DFT results

formula; case; functional; surface energy [J/m²]
(111) antifluorite Mg2Pb surface; 15.9 Å thick layer; DFT (PBEsol); 0.5